Calculated properties

Q: What does GGA-PBEsol give for CsCl-type ThBi?
A: The heat of formation is -0.59 eV atom⁻¹.

Task: estimate the r²SCAN result for intermetallic Pd3PtIn4 (space group Im-3m, no. 229).
Answer: integrated solar absorptance A_sol of an optically flat surface 30 %, plasmonic figure of merit −ε′/ε″ at 800 nm 2.87, reflectivity at 800 nm 85 %, T_vis (daylight, 10 nm thick film) 42 %, polarised reflectance contrast ΔR at 800 nm 0 points and second-largest principal plasma energy ħω_p as a fraction of the largest 1

Q: What does phonons alone in PBEsol, at 300 K give for Zr2BSe (space group P6_3/mmc, no. 194)?
A: The electron λ_mfp(300 K) is 5.1 nm.

Q: What does r²SCAN give for Ba3MgGeN4 (space group Pnna, no. 52)?
A: The cell volume per atom is 18.5 Å^3/atom.